Computed values

[PET-OMAD-S (machine-learned potential)] ordered Hf1.5Zr0.5BiP (P3m1), (11-20) surface plane, 7.6 Å film: surface energy per unit area = 1.53 J m-2
[HSE06 hybrid DFT] TaH2 (Fm-3m), (1 1 1) surface plane, 5.2 Å film (remark: doubtful: it includes the strain energy of another functional's geometry): surface energy per unit area = 1.20 J m-2
[DFT (PBEsol)] ZnGeO3 (Pnma), (100) surface, 7.6 Å film: surface energy per unit area = 1.12 J m-2
[HSE03] LaCr2P2 (I4/mmm), (101) surface, 7.1 Å film (remark: doubtful: it includes the strain energy of another functional's geometry): surface energy per unit area = 1.07 J m-2
[r²SCAN+SOC] ScHfP2 (R-3m), (10-10) surface plane, 5.3 Å film (remark: doubtful: it includes the strain energy of another functional's geometry): surface energy per unit area = 2.10 J m-2
[r²SCAN+rVV10] PtNi5 (P4/mmm), (1 1 0) surface plane, 3.6 Å film (remark: doubtful: it includes the strain energy of another functional's geometry): surface energy per unit area = 2.65 J m-2
[r²SCAN+D3(BJ)-ATM+SOC] MnP-type ZrTe, (1 1 0) surface plane, 5.0 Å film (remark: doubtful: it includes the strain energy of another functional's geometry): surface energy per unit area = 1.14 J m-2
[HSE06 hybrid DFT] La2Ti2O7 (C2/m), (110) surface, 5.8 Å film: surface energy per unit area = 0.81 J m-2
[DFT (PBEsol)] ScPd6Ga2 (C2/m), (0 1 0) surface plane, 9.0 Å film (remark: doubtful: the cells may differ in a second way, such as a distortion that only some of them made, so their differences needn't come from the stated change): surface energy per unit area = 1.28 J m-2
[r2SCAN meta-GGA] TiAl6 (C2/m), (100) surface, 14.2 Å film: surface energy per unit area = 0.93 J m-2
[r2SCAN meta-GGA] ZrTa2 (P6_3/mmc), (10-10) surface plane, 4.8 Å film: surface energy per unit area = 2.08 J m-2
[HSE12s] Sc4TiO4Se4 (C2/m), (1 0 0) surface plane, 6.6 Å film (remark: doubtful: it includes the strain energy of another functional's geometry): surface energy per unit area = 0.99 J m-2
[r²SCAN+rVV10] Ni5Al (P-62m), (10-10) surface, 3.7 Å film (remark: doubtful: it includes the strain energy of another functional's geometry): surface energy per unit area = 2.75 J m-2
[MACE-MPA-0 (machine-learned potential)] ScTiIrNi (F-43m), (1 1 0) surface plane, 6.6 Å film: surface energy per unit area = 1.45 J m-2
[DFT-LDA] ordered Hg0.4Zn0.6Te (Cm), (0 1 0) surface plane, 8.8 Å film (remark: doubtful: it includes the strain energy of another functional's geometry): surface energy per unit area = 0.32 J m-2
[HSE06 hybrid DFT] MgY2Sc (P4mm), (1 1 0) surface plane, 9.9 Å film (remark: doubtful: it includes the strain energy of another functional's geometry): surface energy per unit area = 0.97 J m-2
[DFT (PBEsol)] NbV4Mn5 (P4/mmm), (1 1 0) surface plane, 8.1 Å film (remark: doubtful): surface energy per unit area = 3.18 J m-2
[HSE06 hybrid DFT] Hf2ZrIn3 (Cmmm), (0 1 0) surface plane, 6.6 Å film (remark: doubtful: it includes the strain energy of another functional's geometry): surface energy per unit area = 1.48 J m-2
[r2SCAN meta-GGA] Ta2W2Mo (R-3m), (0001) surface plane, 13.7 Å film: surface energy per unit area = 3.49 J m-2
[HSE06 hybrid DFT] YbAuIn2 (Cmcm), (001) surface, 15.0 Å film (remark: doubtful: it includes the strain energy of another functional's geometry): surface energy per unit area = 0.95 J m-2
[DFT (PBEsol)] Cd2ZnS2Te (P3m1), (11-20) surface plane, 6.2 Å film: surface energy per unit area = 0.27 J m-2
[r2SCAN meta-GGA] BaInGe (P3m1), (11-20) surface plane, 11.4 Å film: surface energy per unit area = 0.62 J m-2
[PBEsol+SOC] PdCo2NiGe2 (P3m1), (11-20) surface, 4.0 Å film: surface energy per unit area = 1.68 J m-2
[SevenNet-l3i5 (machine-learned potential)] BeCd3S2Te2 (R3m), (11-20) surface plane, 8.4 Å film: surface energy per unit area = 0.20 J m-2
[HSE06 hybrid DFT] ordered Mg0.5Cd0.25Hg0.25Te (P3m1), (11-20) surface plane, 6.9 Å film: surface energy per unit area = 0.25 J m-2
[DFT-LDA] CdCN2 (R-3m), (10-10) surface plane, 6.1 Å film: surface energy per unit area = 0.86 J m-2
[mBEEF] Cu2Al (Cmcm), (0 0 1) surface plane, 10.6 Å film (remark: doubtful: it includes the strain energy of another functional's geometry): surface energy per unit area = 1.24 J m-2
[r²SCAN+SOC] AgCu5Zn4 (P4/mmm), (101) surface, 11.4 Å film (remark: doubtful: it includes the strain energy of another functional's geometry): surface energy per unit area = 1.53 J m-2
[HSE06 hybrid DFT] SrAu6Ge (R-3m), (11-20) surface plane, 10.3 Å film (remark: doubtful: it includes the strain energy of another functional's geometry): surface energy per unit area = 0.74 J m-2
[OFR2] KLiZnO2 (C2/m), (1 0 0) surface plane, 9.3 Å film (remark: doubtful: it includes the strain energy of another functional's geometry): surface energy per unit area = 0.69 J m-2
[r2SCAN meta-GGA] MgCuSb (P6_3mc), (10-10) surface plane, 15.0 Å film: surface energy per unit area = 0.95 J m-2
[DFT-LDA] Zr4NS (I4_1md), (1 1 0) surface plane, 8.4 Å film (remark: doubtful: it includes the strain energy of another functional's geometry): surface energy per unit area = 2.12 J m-2